Computed values

amorphous Al2O3 with 7.2 F per nm², Al atom (in C2H6Al; bonded to 2 C, and to 2 F of the surface) of reacted AlMe3 (split into C2H6Al (on F) and CH3 (on Al)), coverage 0.90 per nm²; HSE06 ΔSCF on r2SCAN+rVV10 geometries (remark: not checked against measurements; one small patch, and a learned potential made the glass; the surface is metastable, as it has a lower form; other products may be lower); Al 2p3/2 binding energy shift relative to Al bonded to 3 C in gas-phase trimethylaluminum 1.57 eV